First-principles data

Li2O2 (space group Pnnm)
functional: r2SCAN meta-GGA
magnetization M: 0.0 μB/atom

IrZrSi (space group P-62m)
functional: r2SCAN meta-GGA
magnetization M: 0.0 μB/atom

Nd2Mg2Ru (space group I4/mmm)
functional: DFT (PBE)
remark: 4f moments left out
magnetization M: 0.0 μB/atom

Sn4PdK (space group I4/mcm)
functional: r2SCAN meta-GGA
magnetization M: 0.0 μB/atom

NbSe2I2 (space group C2/m)
functional: r2SCAN+rVV10
magnetization M: 0.0 μB/atom

Re2CuLiO8 (space group F-43m)
functional: r2SCAN meta-GGA
magnetization M: 0.0 μB/atom

BiHgRb (space group P4/nmm)
functional: r2SCAN meta-GGA
magnetization M: 0.0 μB/atom

Be5CN2 (space group I-4m2)
functional: DFT (PBE)
magnetization M: 0.0 μB/atom

ZnMnBaAs2 (space group P4/nmm)
functional: r2SCAN+rVV10
magnetization M: 0.0 μB/atom

CrAu2O4 (space group I41/amd)
functional: r2SCAN+U
magnetization M: 0.0 μB/atom

LaYS4 (space group P21)
functional: r2SCAN+rVV10
magnetization M: 0.0 μB/atom

YBr (space group R-3m)
functional: r2SCAN+D4
magnetization M: 0.4 μB/atom

NbWC2 (space group Pnma)
functional: r2SCAN meta-GGA
magnetization M: 0.0 μB/atom

WCoCl5 (space group R3m)
functional: r2SCAN+U+rVV10
magnetization M: 0.0 μB/atom

LiYSn (space group F-43m)
functional: r2SCAN meta-GGA
magnetization M: 0.0 μB/atom

LiLaSnP2 (space group Cmc21)
functional: r2SCAN meta-GGA
magnetization M: 0.0 μB/atom

Lu2NbO6H (space group P21)
functional: r2SCAN meta-GGA
magnetization M: 0.0 μB/atom

Li2SiAs2 (space group P212121)
functional: r2SCAN+rVV10
magnetization M: 0.0 μB/atom

FeMnCsTe3 (space group C2/m)
functional: r2SCAN+rVV10
magnetization M: 0.0 μB/atom

ordered SnSe0.5S1.5 (space group Pm)
functional: r2SCAN+rVV10
magnetization M: 0.0 μB/atom

UHgSe (space group I4/mmm)
functional: DFT (PBE)
magnetization M: 1.1 μB/atom

Li3ScBi2 (space group I-42d)
functional: r2SCAN+rVV10
magnetization M: 0.0 μB/atom

CrNa3Cl6 (space group P-31c)
functional: r2SCAN meta-GGA
magnetization M: 0.3 μB/atom

RbNi4O8 (space group C2/m)
functional: r2SCAN+rVV10
remark: the magnetic order is undecided
magnetization M: 0.1 μB/atom